Within r2SCAN, a vacancy–calcium defect pair (v(O)–Ca(Hf)) in baddeleyite-type HfO2 (charge 0, on the O site with 3 Hf at 2.04 to 2.14 Å) is found to have a Bader charge of O (one atom 2.2 Å from the defect's centre) of -1.29 e, a Bader charge of O (one atom 2.3 Å from the defect's centre) of -1.29 e, a Bader charge of O (mean over 2 atoms 2.5 Å from the defect's centre) of -1.34 e, a Bader charge of Hf (one atom 2.8 Å from the defect's centre) of 2.59 e, a Bader charge of O (one atom 2.8 Å from the defect's centre) of -1.32 e and a Bader charge of O (one atom 3.1 Å from the defect's centre, the lower in value of 2 sorts there) of -1.38 e.
A surface O atom (bonded to Si, and to B of the adsorbate; 0.3 Å below the adsorbate-free surface's top heavy atom) beside the adsorbed product of the step O-H* + BBr3 → O-BBr2* + HBr on (101) face of alpha-cristobalite SiO2 carrying 4.9 hydroxyls per square nanometre as single silanols (coverage 0.61 per nm²) was studied in r²SCAN on r²SCAN+rVV10 geometries (remark: the product may have lower forms), where its Bader charge of O (ground state) equals -1.61 e and its Bader charge of O (with the core hole, counting its charge) equals -0.93 e.
Within r²SCAN on r²SCAN+rVV10 geometries, a surface O atom (bonded to H and 2 Zr, and to Ti of the adsorbate; 0.1 Å above the adsorbate-free surface's top heavy atom) beside the adsorbed product of the step O-H* + Ti(OiPr)4 → O-Ti(OiPr)3* + iPrOH on hydroxylated m-ZrO2(001) at a bridging OH coverage of 7.5 nm⁻² (coverage 0.93 per nm²) (remark: the product may have lower forms) is found to have a Bader charge of O (ground state) of -1.35 e and a Bader charge of O (with the core hole, counting its charge) of -0.86 e.